Calculated properties

At the harmonic transition-state theory on RPBE//rev-vdW-DF2 level, the dissociation of adsorbed RuO2 into adsorbed RuO and O on Ru(10-15) shows a log10 of the forward rate constant in s⁻¹ (200 °C) of 8.4, a log10 of the forward rate constant in s⁻¹ (300 °C) of 9.2, a log10 of the forward rate constant in s⁻¹ (400 °C) of 9.7, a log10 of the backward rate constant in s⁻¹ (300 °C, per site at unit coverages) of 4.0 and a log10 of the reaction probability per collision from the gas (300 °C) of 0.0.